Simulation summary

- CuAg4(1 1 0) surface (C2/c), 8.7 Å slab: HISS work function 4.12 eV
- Al6Au2Pd(1 0 0) surface (Immm), 6.3 Å slab: HSE06 work function 4.60 eV
- TiSiGe(0 1 0) surface (Fdd2), 8.6 Å slab: r2SCAN work function 3.71 eV
- Cu2Mg5Ca(0 1 0) surface (Immm), 12.3 Å slab: HSE06 work function 3.38 eV
- ZrRuRhGa (F-43m), (110) surface, 8.8 Å film: HSE06 work function 4.05 eV
- Sn2TaTi3(10-10) surface (P-3m1), 4.0 Å slab: vdW-DF-C09 work function 4.17 eV
- LaCu2SnSb, (110) film, about 9 Å thick ({100} on the underlying tetragonal axes), with Au for the outermost Cu: BLYP work function 3.43 eV
- TaWC2 (P-6m2), (11-20) surface, 5.9 Å film: PBEsol work function 4.39 eV
- Mn2Pd6Ag (C2/m), (100) surface, 16.4 Å film: PBEsol (remark: not the ground state) work function 4.51 eV
- SnCe(10-10) surface (P6_3/mmc), 11.3 Å slab: PBEsol work function 2.58 eV
- LaPt2Ge (Pnma), (110) surface, 7.7 Å film: HSE06 work function 3.64 eV
- CdSn4Se5, (001) film, about 15 Å thick ({100} on the underlying cubic axes), with Te for the outermost Se: PBEsol (remark: doubtful) work function 4.14 eV
- TlSr(1 1 0) surface (Pm-3m), 11.4 Å slab: r2SCAN+D3(BJ) work function 2.88 eV
- Au4YLa, (101)-oriented slab, roughly 10 Å in thickness, outermost Au sites occupied by Cu: HSE06 work function 3.54 eV
- Mo2V(0 1 0) surface (Cmcm), 19.5 Å slab: PBEsol work function 4.62 eV
- RbMnSe2 (I-4m2), (100) surface, 5.9 Å film: r2SCAN work function 4.03 eV